First-principles data

Q: What does DFT-r2SCAN give for CsKSb2SSe3 [P1]?
A: The formation energy from the elements is -0.82 eV/atom.

Q: What does DFT-PBEsol give for NaInO2 [R3m]?
A: The formation energy from the elements is -1.66 eV/atom.

Task: estimate the rVV10 result for intermetallic Hf₂NbBi [P4/mmm].
Answer: formation energy from the elements -0.06 eV/atom

Task: estimate the r2SCAN+SOC result for NaLiCdSnTe₄ [I-4].
Answer: formation energy from the elements -0.66 eV/atom

Q: What does DFT-HSE06 give for intermetallic V₅Ru [Cmmm]?
A: The formation energy from the elements is -0.30 eV/atom.

Q: What does DFT-HSE06 give for In₂SeBr₂Cl₂ [Fmmm]?
A: The formation energy from the elements is -0.53 eV/atom.

Task: estimate the DFT-PBEsol result for PbB₂GeO₆ [R-3].
Answer: formation energy from the elements -2.01 eV/atom

Q: What does SevenNet-l3i5 (machine-learned potential) give for intermetallic TiNbMoCo [F-43m]?
A: The formation energy from the elements is -0.17 eV/atom.

Task: estimate the PBEsol+D3(BJ) result for ordered CsO₄I₀.₅Br₀.₅ [I-4m2].
Answer: formation energy from the elements -0.72 eV/atom

Q: What does TPSS give for Ca2CuO2Br [R-3m] (remark: doubtful: it includes the strain energy of another functional's geometry)?
A: The formation energy from the elements is -2.15 eV/atom.

Q: What does r2SCAN-L give for HfGeS [P4/nmm] (remark: doubtful: it includes the strain energy of another functional's geometry)?
A: The formation energy from the elements is -1.13 eV/atom.

Task: estimate the MACE-MPA-0 (machine-learned potential) result for Zr4GaSi [I422].
Answer: formation energy from the elements -0.62 eV/atom